Computed values

formula	symmetry	method	result
TaMoSi	P-62m	r2SCAN meta-GGA	interband ε2 at 0.5 eV 38; interband ε2 at 0.75 eV 30; interband ε2 at 1 eV 27; interband ε2 at 1.25 eV 21; interband ε2 at 1.5 eV 26; interband ε2 at 2 eV 30
Zr5Sn3S	P63/mcm	r2SCAN meta-GGA	interband ε2 at 0.5 eV 56; interband ε2 at 0.75 eV 42; interband ε2 at 1 eV 27; interband ε2 at 1.25 eV 20; interband ε2 at 1.5 eV 21; interband ε2 at 2 eV 19
Sr2Y2Ge2O	I4/mmm	r2SCAN meta-GGA	interband ε2 at 3 eV 8.6; interband ε2 at 5 eV 5.3
NiCuZn2	P4/mmm	r2SCAN meta-GGA	interband ε2 at 0.5 eV 32; interband ε2 at 0.75 eV 9.7; interband ε2 at 1 eV 6.9; interband ε2 at 1.25 eV 7.0; interband ε2 at 1.5 eV 6.3; interband ε2 at 2 eV 14
B2 LiHg	-	r2SCAN meta-GGA	interband ε2 at 3 eV 5.1; interband ε2 at 5 eV 1.1
RhSn	P6/mmm	r2SCAN meta-GGA	interband ε2 at 3 eV 11; interband ε2 at 5 eV 8.6
Y3C5	P4/mmm	r2SCAN meta-GGA	interband ε2 at 0.5 eV 8.1; interband ε2 at 0.75 eV 13; interband ε2 at 1 eV 14; interband ε2 at 1.25 eV 13; interband ε2 at 1.5 eV 13; interband ε2 at 2 eV 8.1
HoNi4P2	P42/mnm	r2SCAN meta-GGA	interband ε2 at 0.5 eV 109; interband ε2 at 0.75 eV 52; interband ε2 at 1 eV 30; interband ε2 at 1.25 eV 24; interband ε2 at 1.5 eV 19; interband ε2 at 2 eV 13
HfNi7As2	I4/mmm	r2SCAN meta-GGA	interband ε2 at 3 eV 13; interband ε2 at 5 eV 7.1
ScMgAg2	Fm-3m	r2SCAN meta-GGA	interband ε2 at 0.5 eV 94; interband ε2 at 0.75 eV 41; interband ε2 at 1 eV 18; interband ε2 at 1.25 eV 11; interband ε2 at 1.5 eV 6.8; interband ε2 at 2 eV 9.8
ordered HfPdAgIn0.5Al0.5	P-4m2	r2SCAN meta-GGA	interband ε2 at 0.5 eV 23; interband ε2 at 0.75 eV 21; interband ε2 at 1 eV 27; interband ε2 at 1.25 eV 30; interband ε2 at 1.5 eV 24; interband ε2 at 2 eV 13
YPdSi2	Cmcm	r2SCAN meta-GGA	interband ε2 at 0.5 eV 46; interband ε2 at 0.75 eV 31; interband ε2 at 1 eV 27; interband ε2 at 1.25 eV 21; interband ε2 at 1.5 eV 18; interband ε2 at 2 eV 16
TiPd9Al2	P4/mmm	r2SCAN meta-GGA	interband ε2 at 3 eV 17; interband ε2 at 5 eV 5.4
Y3GeTe2	C2/c	r²SCAN+rVV10	interband ε2 at 3 eV 8.6; interband ε2 at 5 eV 9.2
Mg2Pt5ZnSi2	P4/mbm	r2SCAN meta-GGA	interband ε2 at 3 eV 12; interband ε2 at 5 eV 6.3
HfPd4Al5	P4/mmm	r2SCAN meta-GGA	interband ε2 at 3 eV 8.3; interband ε2 at 5 eV 7.3
CuAuAl	C2/m	r2SCAN meta-GGA	interband ε2 at 0.5 eV 54; interband ε2 at 0.75 eV 48; interband ε2 at 1 eV 44; interband ε2 at 1.25 eV 30; interband ε2 at 1.5 eV 20; interband ε2 at 2 eV 11
Fe2TaGe	Fm-3m	r2SCAN meta-GGA	interband ε2 at 0.5 eV 23; interband ε2 at 0.75 eV 20; interband ε2 at 1 eV 20; interband ε2 at 1.25 eV 18; interband ε2 at 1.5 eV 19; interband ε2 at 2 eV 21
Zr2Rh	Cmcm	r2SCAN meta-GGA	interband ε2 at 0.5 eV 66; interband ε2 at 0.75 eV 56; interband ε2 at 1 eV 42; interband ε2 at 1.25 eV 42; interband ε2 at 1.5 eV 41; interband ε2 at 2 eV 25
SrPt4Bi	F-43m	r2SCAN meta-GGA	interband ε2 at 0.5 eV 29; interband ε2 at 0.75 eV 86; interband ε2 at 1 eV 78; interband ε2 at 1.25 eV 36; interband ε2 at 1.5 eV 26; interband ε2 at 2 eV 16
Mg4As3	I-43d	r2SCAN meta-GGA	interband ε2 at 3 eV 11; interband ε2 at 5 eV 13
Y5Tl3	P63/mcm	r2SCAN meta-GGA	interband ε2 at 0.5 eV 39; interband ε2 at 0.75 eV 33; interband ε2 at 1 eV 21; interband ε2 at 1.25 eV 22; interband ε2 at 1.5 eV 25; interband ε2 at 2 eV 19
Sc8AsSe3S4	R-3m	r2SCAN meta-GGA	interband ε2 at 0.5 eV 38; interband ε2 at 0.75 eV 16; interband ε2 at 1 eV 19; interband ε2 at 1.25 eV 15; interband ε2 at 1.5 eV 9.2; interband ε2 at 2 eV 4.3
Ba2Ag5Ga5	Amm2	r2SCAN meta-GGA	interband ε2 at 0.5 eV 61; interband ε2 at 0.75 eV 53; interband ε2 at 1 eV 35; interband ε2 at 1.25 eV 35; interband ε2 at 1.5 eV 28; interband ε2 at 2 eV 22